{"formula": "pristine Pt(111)", "case": "Si atom (in C3H9Si; bonded to 3 C, and to Pt of the surface) of reacted SiMe3Cl (split into C3H9Si (on Pt) and Cl (on Pt)), coverage 0.94 per nm²", "xc": "r2SCAN+rVV10", "remark": "other products may be lower", "interatomic distance between bonded Si and C atoms [Å]": 1.87, "adsorbate–surface Si–Pt bond length [Å]": 2.35, "height above the topmost non-hydrogen atom of the adsorbate-free surface [Å]": 2.6}
{"formula": "bare AlN(10-10)", "case": "Si atom (in C4H12NSi; bonded to 2 C and N, and to N of the surface) of reacted SiMe3(NMe2) (split into C4H12NSi (on Al and N) and CH3 (on Al)), coverage 1.08 per nm²", "xc": "r2SCAN+rVV10", "remark": "other products may be lower", "interatomic distance between bonded Si and C atoms [Å]": 1.87, "interatomic distance between bonded Si and N atoms [Å]": 1.87, "adsorbate–surface Si–N bond length [Å]": 1.75, "height above the topmost non-hydrogen atom of the adsorbate-free surface [Å]": 1.8}
{"formula": "Si(100)-(2×1), with one OH and one H on each dimer, and every OH on the same side of the row", "case": "Si atom (in C3H9Si; bonded to 3 C, and to O of the surface) of the adsorbed product of the step O-H* + SiMe3(NMe2) → O-SiMe3* + HNMe2, coverage 0.85 per nm²", "xc": "r2SCAN+rVV10", "remark": "the product may have lower forms", "interatomic distance between bonded Si and C atoms [Å]": 1.86, "adsorbate–surface Si–O bond length [Å]": 1.66, "height above the topmost non-hydrogen atom of the adsorbate-free surface [Å]": 1.5}
{"formula": "pristine Ru(0001)", "case": "Si atom (in CH3Cl2Si; bonded to C and 2 Cl, and to Ru of the surface) of reacted SiMeCl3 (split into CH3Cl2Si (on Ru) and Cl (on Ru)), coverage 0.99 per nm²", "xc": "r2SCAN+rVV10", "remark": "other products may be lower", "interatomic distance between bonded Si and C atoms [Å]": 1.86, "interatomic distance between bonded Si and Cl atoms [Å]": 2.20, "adsorbate–surface Si–Ru bond length [Å]": 2.30, "height above the topmost non-hydrogen atom of the adsorbate-free surface [Å]": 2.2}
{"formula": "(0001)-oriented α-Al₂O₃ with its surface hydroxylated to 15.3 bridging OH per nm²", "case": "Si atom (in C3H7Cl2Si; bonded to C and 2 Cl, and to O of the surface) of the adsorbed product of the step O-H* + Si(nPr)Cl3 → O-Si(nPr)Cl2* + HCl, coverage 0.73 per nm²", "xc": "r2SCAN+rVV10", "remark": "the product may have lower forms", "interatomic distance between bonded Si and C atoms [Å]": 1.86, "length of the shortest silicon–chlorine bond [Å]": 2.10, "maximum Si–Cl bond length [Å]": 2.11, "adsorbate–surface Si–O bond length [Å]": 1.61, "height above the topmost non-hydrogen atom of the adsorbate-free surface [Å]": 1.8}